* O dangling bond (backed by two Hf) with F in place of the O near the interface of amorphous HfO2 on monolayer WS2, 1.5 Å into the a-HfO2 from interface 2: HSE06+D3(BJ) (remark: one site in one model; not checked against measurements) passivation reaction energy (negative if exothermic) exchanging atoms with F2 molecules and O2 molecules (Fermi level at mid-gap of monolayer WS2) -2.32 eV
* an O dangling bond (backed by one Al) with F in place of the O near the interface of amorphous Al2O3 on monolayer WSe2, 1.0 Å into the amorphous Al2O3 from interface 2: HSE06+D3(BJ) (remark: one site in one model; a nearby site is lower; a lower state of another sort isn't counted; includes a wider rearrangement of the stack; the defect moves or rebonds away from this site; not checked against measurements) passivation reaction energy (negative if exothermic) exchanging atoms with F2 molecules and O2 molecules (Fermi level at mid-gap of monolayer WSe2) -2.54 eV